Calculated properties

| Formula | Space group | System | Theory | Remark | Result |
|---|---|---|---|---|---|
| Cu in the core of a Σ7 (0001) twist GB in hexagonal close-packed Ru | - | Ru-site substitution, solute areal density 2.26 nm⁻² | LAK + Landauer transport | the same calculation in r2SCAN missed its lab check on pure metals' clean boundaries; the solute changed the boundary's structure; may not be converged | impurity-induced excess boundary resistance (resistance × area) 0.047 fΩ m²; RA product 0.680 fΩ m²; R̄ 53.5 %; Landauer conductance divided by cross-sectional area 0.7872 ×10¹⁵ S/m² |
| N_O defect in a-In-Ga-O (In/Ga = 2/1) | - | O site, first-shell In at 2.14, 2.16, 2.20 and 2.38 Å in the undefected cell | DD-PBE0 | a learned potential made the glass; not checked against measurements, and a related check on crystals missed; one site in one model | O-vacancy filling reaction energy vs. ½N2 (q_empty = 0, q_filled = -1, E_F at CBM, favorable below zero) 0.24 eV; O-vacancy filling reaction energy vs. ½N2 (q_empty = +2, q_filled = -1, E_F at CBM, favorable below zero) -0.69 eV |
| CaHgPb | P6_3/mmc, No. 194 | r²SCAN geometry | PBEsol + Boltzmann transport with a constant mean free path | the same calculation in r2SCAN missed its lab check | ordinary R_H at 295 K (H ∥ a, low-field limit, negative if electron-like) -1.50 ×10⁻¹⁰ m³/C; ordinary part of the weak-field Hall coefficient at 295 K for H//c (R_H < 0 if electron-like) -5.41 ×10⁻¹⁰ m³/C; ordinary ⟨R_H⟩ (295 K, B → 0, orientation average) -2.80 ×10⁻¹⁰ m³/C |
| GeH4 adsorbed on bare RuAl(110) | - | coverage 1.00 per nm², reacted: split into GeH2 (on Ru) and 2 × H (on Ru), 2 Ge-H bonds opened | rev-vdW-DF2 | the same calculation in r2SCAN+rVV10 missed its lab check | reactive chemisorption energy, gas-phase reference (negative = exothermic) -2.95 eV |
| anatase (O2Ti) | - | Cu-on-Ti substitution, charge -2, spin 1/2, about C2v symmetry, nucleus: Cu with 6 O at 1.95 to 2.32 Å, part of the defect and with the most spin | r2SCAN on HSE06 geometries | transition-metal guests' couplings missed their lab check; the orbital term is left out, and may be large | ⁶³Cu anisotropic hyperfine constant b (A∥ = a + 2b) -254 MHz |
| the gas-phase dissociative electron attachment e⁻ + Al(NMe2)2 → Al(NMe2) + NMe2⁻ | - | - | B2GP-PLYP-D3(BJ)//ωB97X-D3(BJ) | not checked against measurements | 0 K thermochemical threshold energy 1.55 eV |
| substitutional Sn at a top-layer Si site of the Si-terminated TaSi2(10-12) surface | - | - | rev-vdW-DF2 | - | height of the tin atom over the uppermost atoms of the pristine surface 0.47 Å; off-centre displacement of the tin atom 0.47 Å; shortest Sn–Si distance 2.82 Å; shortest Sn–Ta distance 2.88 Å; Bader effective charge of Sn -0.09 e; largest shift in a host atom's position 0.05 Å |
| Ti replacing Ni at the (011) twin boundary in NiSi with the MnP structure | - | area per solute atom of 0.66 nm² | DFT-r2SCAN | not checked against measurements | Rice-Wang embrittlement energy per solute atom, signed negative for embrittlers and positive for cohesion enhancers, solute not redistributed after cleavage -0.57 eV; change in the Griffith work of interfacial separation due to the solute (solute left at the site where cleavage finds it) -0.14 J m⁻²; surface segregation energy from a substitutional site in bulk NiSi, solute left at its as-cleaved site (negative if bound) -0.94 eV |
| isolated slab with 8 metal-atom layers built from bulk ferroelectric Pca21 Hf0.5Zr0.5O2 in the (011) orientation | - | c as the polar axis, Hf and Zr alternating plane by plane, 37 Å² slab cell carrying 1 added F⁻ on its positive face and the same number of added H⁺ on its negative face | r2SCAN+rVV10 | not checked against measurements; sensitive to the arrangement of H | vacuum level difference between the polar faces (positive minus negative) 2.48 eV |
| gaseous LaCl3(PH3) | - | name: trichloro(phosphine)lanthanum | ωB97M-V//ωB97X-D3(BJ) | - | energy of the optimised cation relative to the vertically ionised molecule -1.60 eV; change in anion energy upon geometry optimization from the neutral structure -0.55 eV |
| bare amorphous InGaZnO4 | - | surface Ga atom (bonded to 3 O, and to C of the adsorbate; 2.4 Å below the adsorbate-free surface's top heavy atom) beside reacted GaEt3 (split into C4H10Ga (on O) and C2H5 (on Ga)), coverage 0.86 per nm² | r2SCAN ΔSCF on r2SCAN+rVV10 geometries | its lab check passed, but had no case like this; one small patch, and a learned potential made the glass; other products may be lower | ΔE_B(Ga 2p3/2) relative to the substrate line -0.28 eV; initial-state part of BE(Ga 2p3/2) − BE(substrate Ga 2p3/2) -0.23 eV; final-state relaxation term in BE(Ga 2p3/2) − BE(substrate Ga 2p3/2) -0.05 eV |
| polar orthorhombic HfO2 (space group 29) with cation-site Al at 12.5% and compensating O vacancies on 3.12% of the O sublattice | - | 0 GPa, one Hf28Al4O62 quasirandom supercell, spatially uniform +P to −P switching, cross-plane oxygen motion through Pbcm | DFT-PBEsol | not checked against measurements; a more distorted form of the stress-free polar phase is lower | activation barrier for ferroelectric switching 173.5 meV per formula unit; energy difference between the reversed and initial states at fixed dopant positions 15.9 meV per formula unit; half of the polarisation reversal 2P_s along the c-axis 82.6 μC cm⁻² |
| polar orthorhombic (Pca21) ZrO2 with Nb on 3.12% of the cation sites and N on 1.56% of the anion sites | - | σ = 0, one Zr31NbO63N SQS supercell, coherent polarization reversal with polar/spacer layer exchange | r2SCAN+rVV10 | this method missed its lab check; another path to the same state is lower; real films switch at far lower fields | intrinsic switching field from the maximum slope of the energy path, forward 15.7 MV/cm; E_c,int from the path's maximum slope, backward direction 15.6 MV/cm |
| Si-O bond breaking by H2SO4(aq) in SiO2 modeled as a Si(OSiH3)F2-OSiH3 cluster | - | 3 additional explicit water molecules, 1 M preassociated etchant, associative pathway | r2SCAN-D4/SMD//B3LYP-D4 | this method missed its lab check; in ωB97M-V/SMD it lies below a neighboring minimum, so is no barrier from that side | G(TS2) − G(separated reactants) for H transfer at 25 °C 62.4 kJ mol⁻¹; G(TS3, Si-O breaking + H transfer) − G(separated reactants) at 25 °C 64.7 kJ mol⁻¹ |
| N_O in amorphous In-Ga-Zn-O (In:Ga:Zn = 2:1:3) | - | charge -1, as a nitride ion, with N bonded to Zn at 1.88 Å, Zn at 2.04 Å, In at 2.14 Å, In at 2.30 Å | DFT-r2SCAN | a learned potential made the glass | highest harmonic vibrational frequency of the defect atoms (host fixed) 575 cm⁻¹; atoms-in-molecules (AIM) charge on that nitrogen atom -1.48 e |
| gas-phase ion-pair formation e⁻ + MoCpCl → MoCl⁺ + Cp⁻ + e⁻ | - | - | CCSD(T)//ωB97X-D3(BJ) | not checked against measurements | 0 K thermochemical threshold energy 10.37 eV |
| Mo self-diffusion along the coincidence interface of Mo(110) with Ta-terminated WC-type TaN(0001) | - | lattices matched 15:14 by surface cells, in-plane rotation 0.4°, TaN lattice strained to fit by 1.4% and -0.7% | RPBE | the same calculation in r2SCAN missed its lab check; an idealized interface; metastable, as the host can rebuild around the defect | activation energy for Mo self-interstitial migration along [-111] 0.78 eV; activation energy for Mo self-interstitial migration along [1-12] 0.39 eV |
| Kr–Ta pair (neutral atoms, isolated) | - | lowest-energy state found, classical scattering from the repulsive branch, as a function of c.m. collision energy | scalar-relativistic ωB97M-V | not checked against measurements | momentum-transfer cross section at 100 eV 5.13 Å²; momentum-transfer cross section at 300 eV 3.21 Å²; momentum-transfer cross section at 1000 eV 1.78 Å²; momentum-transfer cross section at 3000 eV 0.989 Å² |
| polar orthorhombic ZrO2 (space group 29) with cation-site Ca at 3.12% and compensating O vacancies on 1.56% of the O sublattice | - | epitaxially strained to the (001) plane of the polar phase at -3% biaxial strain, in its own lowest-energy orientation, single Zr31CaO63 SQS | DFT (LDA) | not checked against measurements | ΔE relative to the polar Pca2_1 film -61.5 meV per formula unit |
| CH3NC(CH3)NCH on the Ru/Si-terminated CsCl-type RuSi(110) surface | - | - | r2SCAN+rVV10//rev-vdW-DF2 | the same calculation in rev-vdW-DF2 missed its lab check | energy of formation from CH4(g), NH3(g) and H2(g) 5.12 eV |
| gaseous Sn(O)Me2⁻ | - | doublet, anion of: dimethyloxotin | ωB97X-D3(BJ) | - | Hirshfeld charge of the tin atom 0.15 e; Hirshfeld charge of the oxygen atom -0.63 e; sum of Hirshfeld atomic charges within each CH3 ligand -0.26 e; Hirshfeld spin density on Sn 0.49; Hirshfeld spin density on O 0.31; Hirshfeld ρ_s per Me ligand 0.1 |
| the gas-phase ion-pair formation e⁻ + Co(NH2)2 → Co(NH2)⁺ + NH2⁻ + e⁻ | - | - | PBE0-D3(BJ)//ωB97X-D3(BJ) | not checked against measurements | 0 K thermochemical threshold energy 10.18 eV |
| bare Si-Co-Si-terminated CoSi2(111) surface | - | reaction BuSH → C4H8* + HS* + H* (in which further bonds part too; BuSH = butanethiol), lateral cell area 1.10 nm², under 10 Pa of gas | transition-state theory on optB88-vdW//r2SCAN+rVV10 | r2SCAN+rVV10 missed its lab check on sticking probabilities; a structure isn't fully relaxed; with estimated vibrations | log10 of the forward rate constant from the adsorbed state (s⁻¹) at 250 °C 4.1 |
| H2O adsorption complex on fully NH-terminated TiN(111), the NH sitting in the following N layer positions | - | coverage 1.08 × 10¹⁴ cm⁻², molecular state | r2SCAN+rVV10 | an idealized termination | surface deformation energy 0.05 eV; ΔE_def of the adsorbate 0.00 eV; E_int between the deformed adsorbate and surface -0.38 eV; dispersion component of the adsorption energy from the nonlocal correlation functional -0.10 eV; ΔZPE of adsorption 0.06 eV; maximum harmonic frequency of the adsorbate 3859 cm⁻¹ |